r²SCAN run on low-density non-crystalline InGaZnO₄ (mass density 5.24 g/cm³), Zn atom (with a share of the trapped electrons; neighbours O at 1.97, 2.09 and 2.11 Å; nearest metal Ga at 2.49 Å; 1.76 Å from the defect) at an O vacancy (charge 0; the missing O was bonded to 1 In, 1 Ga and 1 Zn; nearest metals Ga at 1.4 Å, Zn at 1.8 Å, In at 2.2 Å, Zn at 3.0 Å and In at 3.5 Å) (remark: such values missed their lab check; a learned potential made the glass) finished: ⁶⁷Zn quadrupolar coupling constant C_Q = 26.9 MHz, ηQ = 0.69
PBEsol on HSE06 geometries run on alpha-quartz silica, substitutional carbon impurity at the silicon site complexed with a substitutional carbon impurity at the silicon site (CSi–CSi), charge +1, spin 1/2, about C1 symmetry, nucleus: C with 3 O at 1.20 to 1.34 Å, part of the defect, 2.62 Å from the atom with the most spin finished: isotropic HFCC for ¹³C = -0.92 MHz, dipolar part of the ¹³C hyperfine interaction, (A∥ − A_iso)/2 = 0.74 MHz, N↑ − N↓ in the atom's Voronoi cell = -0.001 electrons
HSE06-D3(BJ)//r²SCAN+rVV10 run on a-HfO₂ with a surface OH coverage of 6.7 per nm², reaction O-H* + Hf(OtBu)4 → O-Hf(OtBu)3* + tBuOH (Hf(OtBu)4 = tetrakis(tert-butoxo)hafnium) at a full inhibitor layer of (dimethylamino)trimethylsilane (bound by SiMe3(NMe2) + H* → SiC3H9* + C2H7N; 2.5 per nm²), 1.19 nm² periodic slab model (remark: not checked against measurements; a surface atom is drawn up, over an unknown barrier; one patch of a glass that a learned potential made; the top may be a constrained point on the way into the layer) finished: transition-state energy relative to the separated reactants = 0.40 eV, change in transition-state energy due to the inhibitor (inhibited − uninhibited, most favorable site on each) = 2.53 eV